First-principles data

DFT (PBEsol) predicts that orthorhombic Zr3NiO [Cmcm] ((010) plane strained biaxially by +1.5%, remaining dimensions unchanged) has a softest optical mode frequency at q = 0 (negative if unstable) of 87.72 cm⁻¹.

PET-OMat-S (machine-learned potential) gives AgZnGa6 [P4/mmm] (on the lattice of MgZnGa6) a softest optical mode frequency at q = 0 (negative if unstable) of 26.99 cm⁻¹.

optB86b-vdW predicts that C15 TiCr2 has a softest optical mode frequency at q = 0 (negative if unstable) of 228.7 cm⁻¹.

DFT (r2SCAN) gives tetragonal InAl3Sb4 [I-42m] (-1% (100) biaxial strain) a softest optical mode frequency at q = 0 (negative if unstable) of 58.75 cm⁻¹, a mean high-frequency relative permittivity of 11.02 and a long-wavelength refractive index n_∞ averaged over polarisation directions of 3.320.